First-principles data

Sc2TaNbGe2 (space group P-4m2) | r²SCAN | Re(ε) at 633 nm: 3.9 | imaginary part of the relative permittivity at 633 nm: 21
VMn2Rh (space group P4/mmm, No. 123) | r²SCAN | Re(ε) at 633 nm: 9.2 | imaginary part of the relative permittivity at 633 nm: 19
Ti4VCo3 (space group Pmmm) | r²SCAN | Re(ε) at 633 nm: 11 | imaginary part of the relative permittivity at 633 nm: 23
MgRuGe (space group Pnma, No. 62) | r²SCAN | Re(ε) at 633 nm: -2.1 | imaginary part of the relative permittivity at 633 nm: 19
Zr3GaO (space group Cmcm) | r²SCAN | Re(ε) at 633 nm: 5.0 | imaginary part of the relative permittivity at 633 nm: 17
HfZrZn2Al (space group Amm2, No. 38) | r²SCAN | Re(ε) at 633 nm: -0.72 | imaginary part of the relative permittivity at 633 nm: 19
CaIrSn5 (space group P4/mmm, No. 123) | r²SCAN | Re(ε) at 633 nm: -2.7 | imaginary part of the relative permittivity at 633 nm: 28
SrZn6Ga4 (space group P-6m2, No. 187) | r²SCAN | Re(ε) at 633 nm: -19 | imaginary part of the relative permittivity at 633 nm: 31
La2AuSn3 (space group Fmmm, No. 69) | r²SCAN | Re(ε) at 633 nm: -1.2 | imaginary part of the relative permittivity at 633 nm: 17
Sc5Rh2PdIn2 (space group P4/mbm, No. 127) | r²SCAN | Re(ε) at 633 nm: -0.66 | imaginary part of the relative permittivity at 633 nm: 20
TaPdCu (space group P-6m2, No. 187) | r²SCAN | Re(ε) at 633 nm: 7.1 | imaginary part of the relative permittivity at 633 nm: 24
YNi3Zn2 (space group Cmmm, No. 65) | r²SCAN | Re(ε) at 633 nm: -6.9 | imaginary part of the relative permittivity at 633 nm: 18
Zr4GeC3 (space group P6_3/mmc, No. 194) | r²SCAN | Re(ε) at 633 nm: 2.0 | imaginary part of the relative permittivity at 633 nm: 19
HfNb2Re3 (space group P4/mmm, No. 123) | r²SCAN | Re(ε) at 633 nm: 7.5 | imaginary part of the relative permittivity at 633 nm: 29
CaHfPt2 (space group P4/mmm, No. 123) | r²SCAN | Re(ε) at 633 nm: -5.7 | imaginary part of the relative permittivity at 633 nm: 9.4
CaNiRhGa2 (space group I-4m2, No. 119) | r²SCAN | Re(ε) at 633 nm: -6.4 | imaginary part of the relative permittivity at 633 nm: 19